First-principles data

| Compound | Case | Method | Remark | log K for binding at 25 °C |
|---|---|---|---|---|
| Ag(H<sub>2</sub>O)<sub>4</sub>+ + C<sub>3</sub>H<sub>3</sub>N<sub>2</sub>- = Ag(C<sub>3</sub>H<sub>4</sub>N<sub>2</sub>)(OH) + 3 H<sub>2</sub>O (in aqueous solution) | ligand, in any protonation state: imidazole | r²SCAN-D4/SMD//B3LYP-D4 with 12 explicit outer waters | the same calculation in ωB97M-V/SMD missed its lab check; the method's mean absolute error on like measurements is 1.9 log units | 8.5 |
| the aqueous equilibrium [Co(H2O)6]³⁺ + C2O4²⁻ ⇌ [Co(C2O4)(H2O)4]⁺ + 2 H2O | ligand, in any protonation state: oxalate | ωB97M-V/SMD//B3LYP-D4 with 12 explicit outer waters plus a DLPNO-CCSD(T) correction found without them | the same calculation in ωB97M-V/SMD missed its lab check; the method's mean absolute error on like measurements is 2.3 log units; a large T1 diagnostic | 20.4 |